Calculated properties

r2SCAN+rVV10 gives the reaction In-O + NH3 → In-NH2 + H-O of one molecule with one In-O bond in amorphous phase of InGaZnO4 (at one 2.13 Å bond picked as typical, with the attacked In bonded to 5 O, and the leaving O to 1 Ga, 2 Zn and 1 In at angles of 110°, 114° and 116° to the bond, with the molecule beside it, before it reacts) (remark: a learned potential made the glass; other bonds change too) an internuclear distance r between the attacked indium and the leaving oxygen of 2.15 Å, a d(In–N) between the attacked atom and the N from the molecule of 3.83 Å, an interatomic distance between the reacting molecule's N and the migrating H of 1.03 Å and a r(leaving O···transferred H) of 4.76 Å.